Calculated properties

[ωB97M-V//ωB97X-D3(BJ)] electron-induced dipolar dissociation of gaseous Ca(O2CH)2 into Ca(O2CH)⁺ and O2CH⁻ (remark: not checked against measurements): thermochemical threshold energy at 0 K = 7.76 eV
[optB88-vdW//rev-vdW-DF2] Ru(dmbd)(CO)3 adsorbed on Ru(0001) precovered with 7.5 NH per nm², 1.59 nm² cell, dmbd: 2,3-dimethylbutadiene (remark: the same calculation in rev-vdW-DF2 missed its lab check on clean surfaces; a ligand is bound by another atom than usual; an adsorbed state may be short-lived): change in adsorption energy from the clean surface (positive if weaker) = 0.88 eV
[r²SCAN-D4/SMD//B3LYP-D4] hydrolysis of the Si–N bond in the silicon nitride cluster model Si(OH)3-N(SiH3)2 by water in aqueous solution, competing direct path, no adduct formed, not the lowest path found, 3 extra explicit waters, pure water (remark: this method missed its lab check; ωB97M-V's Si-N barriers are far below those from measured etch rates): Gibbs energy barrier at 25 °C (largest rise from the reactants or any minimum reached first) = 101.3 kJ/mol
[HSE06 hybrid DFT] monoclinic HfO2 (P21/c), interstitial Co, charge +1, spin 1, about Ci symmetry, nucleus: Co with 4 O at 2.00 to 2.04 Å and 2 Hf at 2.48 Å, part of the defect and with the most spin (remark: transition-metal guests' couplings missed their lab check; the orbital term is left out, and may be large): principal ⁵⁹Co hyperfine value (smallest in size) = -23.9 MHz, principal ⁵⁹Co hyperfine value (middle in size) = -116 MHz, principal ⁵⁹Co hyperfine value (largest in size) = -201 MHz, core-polarization part of the isotropic ⁵⁹Co hyperfine coupling = -235 MHz
[r²SCAN + a Boltzmann size-effect model] cubic Laves phase Al2La (Fd-3m, no. 227), single-crystalline, (111) top surface, I ∥ [10-1], specularity parameter p = 0 at all surfaces (remark: not checked against measurements; its bulk resistivity comes from a calculation that missed its lab check): square-wire resistivity at 295 K (5 nm wide) = 84.4 μΩ cm, square-wire resistivity at 295 K (10 nm wide) = 67.5 μΩ cm, square-wire resistivity at 295 K (20 nm wide) = 59.1 μΩ cm
[HISS] Sn_In + H near the a-Al2O3/bixbyite-In2O3(001) interface, 0.9 Å inside the bixbyite In2O3 layer, measured from interface 1 (remark: one site in one model; one charge is only metastable; the passivant doesn't stay bonded at the defect; its depth differs with its charge; the same calculation in HSE06 missed its lab check): transition level above valence band of bixbyite In2O3 (+2/+1) = 6.24 eV
[HSE06 hybrid DFT] N occupying the oxygen site in a-InGaZnO4, O site, original bond lengths 1.83 Å (Ga), 1.93 Å (Zn), 1.96 Å (Zn) (remark: a learned potential made the glass; not checked against measurements, and a related check on crystals missed; a single hole may be bound too weakly; one site in one model; includes a lasting rearrangement of the glass): effective correlation energy U = 0.78 eV
[r²SCAN-D4//ωB97X-D3(BJ)] gaseous CuH(CH3)Cl (remark: the singlet is spin-contaminated, so the true gap may be twice this; a species has a lower, rearranged form): energy of the singlet relative to the triplet = 17.1 kJ/mol
[PBE0-D3(BJ) on r²SCAN+rVV10 geometries] amorphous SiN:H network in which H makes up 20% of the atoms (Si44N62H26 cell), reaction Si-N + H2 → Si-H + H-N of one molecule with one Si-N bond, scission of a representative 1.71 Å bond, with 4 N around the attacked silicon and 3 Si around the leaving nitrogen, whose other bonds lie 111° and 131° from it (remark: not checked against measurements; the glass is a bond-switching model): energy of the molecule beside the bond before it reacts (relative to the free gas and the empty glass) = 0.30 eV
[scalar-relativistic r²SCAN] an isolated pair of neutral Cu and Rh atoms, lowest electronic state found, the interaction energy over the bare nuclei's repulsion (remark: not checked against measurements): screening function (2.2 Å apart) = -0.000259
[transition-state theory on rev-vdW-DF2//r²SCAN+rVV10] clean (110) facet of Mo, tricarbonyl(cycloheptatriene)molybdenum adsorbed on a full inhibitor layer of acetylacetone (enol) (bound by Hacac → C5H7O2* + ½ H2; 3.3 per nm²), 1.54 nm² surface unit cell (remark: not checked against measurements; with estimated vibrations): log10 of the rate constant of molecular desorption in s⁻¹ (150 °C) = 12.4
[ωB97M-V//ωB97X-D3(BJ)] I⁺ fragment ion production via e⁻ + TiI2 → TiI + I⁺ + 2e⁻ in the gas phase (remark: not checked against measurements; includes a large, rough spin-orbit shift): thermochemical threshold energy at 0 K = 13.84 eV
[PBE0-D3(BJ)//ωB97X-D3(BJ)] gaseous Mo(O)H, name: hydridooxomolybdenum (remark: the doublet is spin-contaminated, so the true gap may differ much): electronic energy of the doublet relative to the quartet = 0.46 eV
[ωB97M-V/SMD//B3LYP-D4] the third transition state in the aqueous cleavage of the Si-Si bond of SiH2(OH)-Si(SiH3)3 (a cluster model of silicon) by OH⁻, 3 further explicit waters, etchant at 1 mol/L, associative path; at this point: H transfer: intrinsic atomic orbital charge on the central Si = 1.35 e, intrinsic atomic orbital charge on the leaving Si = -0.30 e
[RPBE on rescaled rev-vdW-DF2 geometries] Si-terminated TaSi2(10-12) slab with Mg substituted at one Si site 4.2 Å below the surface (remark: the same calculation in rev-vdW-DF2 missed its lab check on pure metals): substitution energy (Mg taken from solid Mg, Si returned to solid Si) = 1.57 eV
[LAK] Sb2 Sr1 Zn1 (Pnma, no. 62), r²SCAN geometry, b < c < a setting (remark: without dispersion, so weakly bound layers or chains may lie too far apart; its Fermi surface is small, so slight doping could change this greatly): product ρλ of resistivity and mean free path (constant mean free path, along a) = 393 ×10⁻¹⁶ Ω m², product ρλ of resistivity and mean free path (constant mean free path, along b) = 333 ×10⁻¹⁶ Ω m², product ρλ of resistivity and mean free path (constant mean free path, along c) = 382 ×10⁻¹⁶ Ω m², product ρλ of resistivity and mean free path (constant mean free path, from the conductivity's mean over directions) = 367 ×10⁻¹⁶ Ω m²
[PBE0-D3(BJ)//ωB97X-D3(BJ)] gaseous SbCl4, name: antimony tetrachloride (remark: not checked against measurements): vertical ionization energy = 9.43 eV, adiabatic ionization energy = 8.28 eV, vertical electron affinity = 3.49 eV, adiabatic electron affinity = 4.34 eV, anion vertical detachment energy = 4.87 eV
[r²SCAN+rVV10] amorphous SiO2 surface carrying 4.1 × 10¹⁴ OH/cm², band of the antisymmetric Si-O stretch of O bonded to two Si (one mode per cell) at the reacting site after the step O-H* + SiHCl3 → O-SiHCl2* + HCl, 1.5 nm² supercell (remark: not checked against measurements; one small patch, and a learned potential made the glass; the product may have lower forms): infrared intensity (per cell, field normal to the surface) = 210 km/mol
[ωB97X-D3(BJ)] gaseous Sr(allyl)2⁻, doublet, anion of: bis(allyl)strontium: shortest Sr-C distance (center to ligand) = 2.748 Å, longest Sr-C distance (center to ligand) = 2.787 Å, allyl-Sr-allyl angle = 115 degrees
[r²SCAN with HSE06 band edges] yttrium aluminum garnet (Y3Al5O12), S(O), growth conditions chosen to minimise the dopant's formation energy, chemical potentials of 0 eV (S) and -2.56 eV (O) referenced to the elements (remark: an unsure finite-size correction; not checked against measurements): formation energy with Fermi level at valence band top (charge +6) = -6.52 eV, formation energy with Fermi level at valence band top (charge +5) = -4.99 eV, formation energy with Fermi level at valence band top (charge +4) = -4.46 eV, formation energy with Fermi level at valence band top (charge +3) = -2.35 eV
[rev-vdW-DF2 on r²SCAN+rVV10 geometries] Ga single atom on freestanding graphene with a one-hexagon pore whose 6 edge atoms are singly passivated by H (remark: not checked against measurements): barrier to pass through the sheet from where it lands = 1.80 eV
[r²SCAN+rVV10] bare monoclinic ZrO2(-111), reaction Hf(NEtMe)4 → Hf(NEtMe)3* + NEtMe* (dissociative adsorption), surface cell area 1.33 nm² (remark: a more strongly bound state lies off this path; crowded by its periodic images): zero-point correction to the activation barrier (from the adsorbed state) = 0.03 eV
[HSE06 on r²SCAN geometries] amorphous indium-zinc oxide (5:1 In:Zn), O atom (bonded to 4 In at 2.10 to 2.37 Å), quenched structure 2, no defects (remark: such values missed their lab check; a learned potential made the glass): quadrupole coupling C_Q of ¹⁷O = 2.92 MHz
[PBE0-D3(BJ)//ωB97X-D3(BJ)] gas-phase dissociative ionization e⁻ + P(vinyl)3 → P(vinyl)2 + C2H3⁺ + 2 e⁻ (remark: not checked against measurements): thermochemical threshold energy at 0 K = 11.71 eV